DFT results

amorphous Ga-Zn oxide (Ga:Zn = 1:5), Zn atom (bonded to 4 O; 3.49 Å from the defect) at an O vacancy holding one H (charge +1; as H on metal; the missing O was bonded to 2 Ga and 1 Zn; nearest metals Ga at 1.7 Å, Zn at 1.8 Å, Ga at 3.0 Å, Zn at 3.5 Å and Zn at 3.5 Å) by LAK on r2SCAN geometries (remark: such values missed their lab check; a learned potential made the glass; includes a lasting rearrangement of the glass) → nuclear quadrupole coupling constant C_Q of ⁶⁷Zn -27.5 MHz
OH⁻ attack on SiH(SiH3)2–F (molecular model of silicon after a halogen etch) in water with rupture of the Si–F bond, 3 further explicit waters, etchant at 1 mol/L, associative path by r2SCAN-D4/SMD//B3LYP-D4 (remark: this method missed its lab check; rough, as its top isn't a saddle) → Gibbs free energy of activation ΔG‡ at 25 °C for the greatest climb from the reactants or any previously reached minimum 33.5 kJ mol⁻¹, log10 of the per-bond transition state theory rate in s⁻¹ at 25 °C in 1 M etchant 6.9
gas-phase reaction V(NtBu)(NEtMe)3 → V(NtBu)(NEtMe)2 + NEtMe by ωB97M-V//PBE0-D3(BJ) (remark: not checked against measurements) → enthalpy of bond dissociation at 298 K 269.5 kJ mol⁻¹, Gibbs free energy of reaction at 298 K and 1 bar 205 kJ mol⁻¹, Gibbs free energy of reaction at 500 K and 1 bar 160 kJ mol⁻¹, Gibbs free energy of reaction at 700 K and 1 bar 116 kJ mol⁻¹
the gas-phase dissociative electron attachment e⁻ + LuI3 → LuI2 + I⁻ by CCSD(T)//ωB97X-D3(BJ) (remark: not checked against measurements) → 0 K thermochemical threshold energy 0.78 eV
the reaction Rh(C2H4)2(acac)(g) → Rh(s) + CH2CO(g) + 2 C2H4(g) + C2H2(g) + CO(g) + 3/2 H2(g), acac: acetylacetonate by optB88-vdW//rev-vdW-DF2 (remark: this method missed its lab check, putting depositions too far uphill) → ΔEel for the reaction 5.63 eV, free energy change of the reaction at 200 °C, 1 bar of each gas 0.95 eV, free energy change of the reaction at 300 °C, 1 bar of each gas 0.11 eV, free energy change of the reaction at 400 °C, 1 bar of each gas -0.72 eV
AlMe2Cl adsorbed on GaN(10-10), with one OH on each top Ga and one H on each top N, coverage 1.01 per nm², intact by r2SCAN+rVV10 → length of the shortest adsorbate-to-surface Al-O bond 1.86 Å, shortest hydrogen bond donated by surface O-H groups, H···Cl distance 2.34 Å, largest change in aluminum-chlorine bond length on adsorption 0.115 Å, largest change in aluminum-carbon bond length on adsorption 0.027 Å
aqueous [Ga(C3H2O4)(OH)(H2O)3], octahedral, singlet, ligand bound by 2 carboxyl O; ligand, in any protonation state: malonate by ωB97M-V/SMD//B3LYP-D4 with no outer waters → HOMO energy level (E_HOMO) -10.023 eV, lowest unoccupied molecular orbital (LUMO) energy (state may be diffuse) 0.458 eV, solvation free energy (continuum model) -269.9 kJ mol⁻¹, molecular dipole moment 19.67 D
gaseous GaF2(OCH3) by rev-vdW-DF2//r2SCAN+rVV10 (remark: only r2SCAN+rVV10 has a lab check's verdict) → ΔE for 2 monomers → dimer, per dimer -2.17 eV
one vanadium atom on an unsupported 1H-TaS2 monolayer with a pair of sulfur vacancies stacked directly above one another in the two faces by RPBE on rev-vdW-DF2 geometries (remark: the same calculation in r2SCAN+rVV10 missed its lab check) → depth of the deepest binding site below the free-atom energy (positive if bound) 4.34 eV, energy of the transition state for crossing the sheet, with the free atom as zero -2.03 eV, energy of the lowest-energy site referenced to the adatom on the pristine sheet 0.29 eV, transition-state energy of through-layer migration, adatom on the pristine layer as reference 2.60 eV
Zn(C2H5)(acac)(ads) → Zn(C2H5)(ads) + acac(ads) on Cu(111), acac: acetylacetonate by harmonic transition-state theory on rev-vdW-DF2 (remark: this method missed its lab check on barriers) → log10 of the forward rate constant in s⁻¹ at 200 °C 9.9, log10 of the forward rate constant in s⁻¹ at 300 °C 10.4, log10 of the forward rate constant in s⁻¹ at 400 °C 10.8, 300 °C reverse rate constant per site at unit coverages, log10(k/s⁻¹) 12.1, log10 of the reaction probability per incident gas molecule at 300 °C 0.0
a-SiO2 (4.1 OH/nm²), reaction [C7H17NO2Si]H* + Hf(NMe2)4 → [C7H17NO2Si]Hf(NMe2)3* + HNMe2 (Hf(NMe2)4 = tetrakis(dimethylamido)hafnium) at a full inhibitor layer of (3-aminopropyl)triethoxysilane (bound by APTES + H* → SiC7H18NO2* + C2H6O; 1.4 per nm²), less one molecule per cell,, 1.45 nm² cell, gas at 10 Pa by transition-state theory on optB88-vdW//r2SCAN+rVV10 (remark: not checked against measurements; one patch of a glass that a learned potential made; other bonds change too; the slab has a lower form; with estimated vibrations) → log10 of net reaction events per site per second at 150 °C, disregarding competing reactions -0.5, log10 of net reaction events per site per second at 250 °C, disregarding competing reactions -1.4, log10 of net reaction events per site per second at 350 °C, disregarding competing reactions -2.0
fragmentation of adsorbed CHNH into CH and NH adspecies on Si-terminated NiSi2(111) by harmonic transition-state theory on rev-vdW-DF2 (remark: this method missed its lab check on barriers; the surface itself rearranges) → log10 of the forward rate constant in s⁻¹ at 200 °C -6.2, log10 of the forward rate constant in s⁻¹ at 300 °C -2.8, log10 of the forward rate constant in s⁻¹ at 400 °C -0.5, 300 °C reverse rate constant per site at unit coverages, log10(k/s⁻¹) 1.8
BMe3 adsorbed on a free monolayer of MoS2, coverage 0.72 per nm², intact by ωB97M-V//r2SCAN+rVV10 (remark: not checked against measurements) → electronic adsorption energy ΔE_ads, exothermic negative -0.45 eV
interstitial O in amorphous In-Ga-Zn oxide (In:Ga:Zn = 1:4:1), charge -1, with O bonded to Ga at 1.94 Å, Zn at 2.01 Å, Ga at 2.13 Å by r2SCAN (remark: a learned potential made the glass) → net Bader charge of that oxygen atom -0.98 e
gaseous Al(NH3), name: amminealuminium by binary-encounter-Bethe (BEB) theory on Hartree-Fock orbitals with an ωB97M-V threshold (remark: not checked against measurements; a structure keeps a stray imaginary mode) → k_ion (Maxwellian electrons, kBT = 2 eV) 6.5e-15 m³/s, k_ion (Maxwellian electrons, kBT = 3 eV) 1.9e-14 m³/s, k_ion (Maxwellian electrons, kBT = 5 eV) 5.3e-14 m³/s, k_ion (Maxwellian electrons, kBT = 10 eV) 1.3e-13 m³/s
zinc-blende gallium arsenide, vacant arsenic site complexed with interstitial hydrogen, charge 0, atom: As with 4 Ga at 2.41 to 2.49 Å, 4.0 Å from the defect by PBEsol ΔSCF on r2SCAN geometries (remark: such values missed their lab check; one k-point can split like atoms by about 0.3 eV) → As 3d XPS chemical shift relative to the defect-free host 0.15 eV
cubic molybdenum [No. 229], step along [1-11] on the (110) surface, unreconstructed, one layer high, from the vicinal (3 2 -1) surface with terraces 6.4 Å wide by r2SCAN+rVV10 on rescaled PBEsol geometries (remark: this method missed its lab check) → E_step per period along the step 478 meV, formation energy per unit length of step edge 175.4 meV/Å
gas-phase dissociative ionization e⁻ + AlH(iPr) → AlH⁺ + iPr + 2 e⁻ by r2SCAN-D4//ωB97X-D3(BJ) (remark: not checked against measurements) → 0 K thermochemical threshold energy 9.62 eV
pristine TiN(100), benzoic acid adsorbed, 1.16 nm² cell by RPBE//r2SCAN+rVV10 (remark: not checked against measurements) → non-dissociative adsorption energy (negative if bound) 0.32 eV
gas-phase dissociative ionization e⁻ + WO(NMe2) → W(NMe2) + O⁺ + 2 e⁻ by B2GP-PLYP-D3(BJ)//ωB97X-D3(BJ) (remark: not checked against measurements) → 0 K thermochemical threshold energy 21.11 eV
a stack of Al2SiO5 on GaN(0001), interface 2, the N face, (000-1), of GaN against Al2SiO5 by HISS (remark: one small model of the interface; the same calculation in HSE06 missed its lab check) → valence band discontinuity, Ev(GaN) − Ev(amorphous Al2SiO5) 1.19 eV, conduction band step going from GaN up to amorphous Al2SiO5 1.52 eV
amorphous InGaZnO4, O atom (bonded to 1 Ga and 2 Zn; 3.71 Å from the defect) at interstitial H (charge -1; as a hydroxyl; nearest metals Zn at 2.4 Å, Zn at 2.4 Å, Zn at 2.5 Å, In at 2.7 Å and Ga at 2.8 Å) by r2SCAN (remark: such values missed their lab check; a learned potential made the glass; metals trap two of the electrons, and in HSE06 such forms are almost never as stable as charge +1; includes a lasting rearrangement of the glass) → C_Q(¹⁷O) 4.51 MHz, EFG asymmetry parameter η 0.22
β-ZrF4(-111), reaction Zr* + 4 F* + SiCl4(g) → Zr vacancy + ZrF3Cl(g) + SiFCl3(g) at a top Zr atom (originally bonded to 6 F), 1.80 nm² cell by rev-vdW-DF2//r2SCAN+rVV10 (remark: r2SCAN+rVV10 missed its lab check on which materials etch) → overall reaction energy, normalized per atom removed 1.77 eV
sapphire (aluminum oxide), carbon dopant on an aluminum site complexed with interstitial hydrogen, charge +1, spin 1/2, about C1 symmetry, nucleus: O with 1 C at 1.38 Å and 3 Al at 1.97 to 2.17 Å, 1.38 Å from the atom with the most spin by r2SCAN on HSE06 geometries (remark: this charge is never the stable one; in a test radical the isotropic part was over 25% off the all-electron value) → a_iso(¹⁷O) -22.6 MHz, ¹⁷O axial hyperfine parameter b with A∥ = a + 2b -14.4 MHz
4H-silicon carbide, yttrium dopant on a silicon site, 4H polytype, charge 0, spin 1/2, on the quasi-cubic site of Si, about Cs symmetry, nucleus: C with 4 Si at 1.86 to 1.89 Å, 2.91 Å from the atom with the most spin, mean of 2 alike by DD-PBE0 on HSE06 geometries → isotropic ¹³C hyperfine coupling constant 3.13 MHz, dipolar part of the ¹³C hyperfine interaction, (A∥ − A_iso)/2 1.88 MHz, integrated spin magnetization in the atom's Voronoi volume 0.013 electrons
wurtzite Al0.83Sc0.17N alloyed with La at 2.08% of the cation sites, stress-free, one quasi-random Al39Sc8LaN48 cell by HSE06 (remark: the same calculation in r2SCAN+rVV10 missed its lab check) → electromechanical coupling coefficient k_t² 12.2 %
tetragonal TiAlN2 [No. 141], diffusion of nitrogen-site gold via nitrogen vacancies, an ordered alloy by r2SCAN (remark: not checked against measurements; activation energies built on it missed their lab check) → migration barrier within the (001) plane 3.88 eV, upper bound on the migration barrier for three-dimensional diffusion 4.05 eV, energy of the highest solute–vacancy exchange transition state above the lowest-energy solute–vacancy pair 2.15 eV
the reaction Ru(acac)2* → Ru(acac)* + acac* on Ru(10-11), acac: acetylacetonate by optB88-vdW//rev-vdW-DF2 (remark: the same calculation in rev-vdW-DF2 missed its lab check; no saddle, and the path may rise further) → barrier along the proposed path, relative to the adsorbed reactant 0.97 eV
MgO [Fm-3m], Tc on Mg's site, in its lowest form at each charge by HSE06 (remark: not checked against measurements) → defect relaxation volume in charge state +2 at EF = E_VBM 5.1 Å^3, relaxation volume at charge +2, Fermi level at the bottom of the conduction band 25.8 Å^3
gaseous CuBr, name: copper monobromide by binary-encounter-Bethe (BEB) theory on Hartree-Fock orbitals with an ωB97M-V threshold (remark: not checked against measurements; its ionization threshold is unsure; Hartree-Fock's electronic state may differ from DFT's) → total ionisation cross section σ_ion for 70 eV electrons 7.75 Å², total ionisation cross section σ_ion for 100 eV electrons 7.52 Å², total ionisation cross section σ_ion for 200 eV electrons 6.20 Å², total ionisation cross section σ_ion for 500 eV electrons 3.95 Å², total ionisation cross section σ_ion for 1000 eV electrons 2.52 Å²
(100)-oriented Si0.5Ge0.5 with a 2×1 surface whose dimer atoms each carry one H, etch step (*Ge)(*GeH)(*Si)SiH + H2O(g) → (*Ge)(*GeH)SiH(OH) + *SiH (H2O breaking the Si-Si back bond), at the Si that starts bonded to H at 1.49, Si at 2.36, Ge at 2.40 and Ge at 2.45 Å, whose 2.36 Å bond breaks, 1.22 nm² cell by RPBE//r2SCAN+rVV10 (remark: r2SCAN+rVV10 missed its lab check on barriers; one random arrangement of the alloy) → reaction barrier measured from the adsorbed initial state 1.54 eV, saddle-point energy relative to the separated-reactant asymptote 1.66 eV, Ea,rev 1.42 eV, overall activation barrier ΔE‡ (largest uphill difference between any state and a subsequent one) 1.66 eV
cyclo[CH2CHCHCHCHCH]/Mo3Si(110) adsorption system (Si-terminated surface) by rev-vdW-DF2 → Bader charge on the adsorbate (net) -1.25 e, Δφ on adsorption at 1.35 nm² per adsorbate -0.57 eV, maximum harmonic vibrational wavenumber of the adsorbate 3094 cm-1